At the GGA-PBE level, neutral hydrogen at an interstitial site in AlB2-type TaB2 in P6/mmm (24-atom supercell at +0.75% (0001) epitaxial strain) shows a density of states within about 0.4 eV of the Fermi level of 0.319 states/eV per atom. At the r2SCAN+rVV10 level, HCdOCl (11-20) in P6_3mc (3.7 Å slab) shows an ionization energy of 7.84 eV. At the GGA-PBE level, PtNi2 (010) in P2_1/m (6.7 Å slab) shows a computed band gap of 0.00 eV. At the HSE06@PBE level, a 2D slab of 2H-WTe2 (N = 2 layers) shows a computed smallest direct gap of 1.587 eV.